Crystal & Space group & System & Functional & Remark & γ_surf [J/m^2] \\
\hline
(11-20)-oriented Al6CoCu2Rh surface & P3m1 & t_film = 8.1 Å & HSE03 & doubtful: it includes the strain energy of another functional's geometry & 1.57 \\
(100)-oriented ordered CdSe0.2Te0.8 surface & Imm2 & t_film = 9.1 Å & bond-order (force field) & - & 0.60 \\
(110)-oriented IO2PbSb surface & P21/m & t_film = 11.0 Å & MS0 & doubtful: it includes the strain energy of another functional's geometry & 0.30 \\
(11-20)-oriented Au3Sb2 surface & R-3m & t_film = 5.9 Å & DFT-r2SCAN & - & 0.67 \\
(010)-oriented ordered Sc0.4In0.2Al0.4N surface & Imm2 & t_film = 8.8 Å & MACE-MPA-0 (machine-learned potential) & - & 0.88 \\
(11-20)-oriented CGeSi3 surface & R-3m & t_film = 3.6 Å & HISS & doubtful: it includes the strain energy of another functional's geometry & 1.00 \\
(010)-oriented GeMo3Si5 surface & Imm2 & t_film = 19.3 Å & PET-OMAD-S (machine-learned potential) & - & 2.74 \\
(010)-oriented BrF3K2Pd surface & Amm2 & t_film = 14.8 Å & GAM & doubtful: it includes the strain energy of another functional's geometry & 0.38 \\
(100)-oriented Ge2Nb3 surface & P4/mbm & t_film = 6.8 Å & DFT-PBEsol & - & 2.42 \\
(100)-oriented Cl2CuFRb surface & I4/mcm & t_film = 3.6 Å & DFT-HSE06 & doubtful: it includes the strain energy of another functional's geometry & 0.15 \\
(110)-oriented Pb2Se3Tl2 surface & C2/m & t_film = 8.2 Å & DFT-PBEsol & - & 0.30 \\
Sc5CoAg4 & P4/mmm & (110) surface, 6.9 Å film & DFT-HSE06 & doubtful: it includes the strain energy of another functional's geometry & 1.32 \\